Simulation summary

Formula  Case  Theory  Remark  Lowest min.-spin W d-level centroid in the CB, E − E_VBM [eV]  Bottom of the lowest W d level in the minority-spin channel of the conduction band, relative to the valence band maximum [eV]  top of the lowest W d level for minority spin inside the conduction band, VBM-referenced [eV]  Filling of the lowest minority-spin W d level in the conduction band [%]  W weight of the lowest minority-spin W d level in the conduction band [%]
W_Ge-doped rutile-type GeO2 (P42/mnm) at 4.17% Ge-site occupancy (1.5×10^21 cm^-3)  periodic array of neutral dopants, at the undoped r2SCAN lattice, site symmetry mmm, no spin-orbit coupling  HSE06 on r2SCAN geometries  not checked against measurements; another form is close in energy, and other methods may prefer it  5.33  5.28  5.35  0.0  68